Formula, Symmetry, System, Functional, Surface energy per unit area [J/m²]
LaCuSb2, I4/mmm, (116) surface, r2SCAN, 0.83
ThTc3B2, P6/mmm, (10-11) slab, r2SCAN, 2.23
Ca3SnTe4, Pm-3m, (310) slab, r2SCAN, 0.43
Fe6AlGe, P-6m2, (21-30) slab, r2SCAN, 1.95
Ca3CdO4, I4/mmm, (001) slab, r2SCAN, 0.79
TaRh3Al2, P4/mmm, (102) slab, r2SCAN, 2.53
CdIn2S4, Imma, (001) surface, r2SCAN, 0.43
Zr2TiN, Immm, (011) slab, r2SCAN, 2.18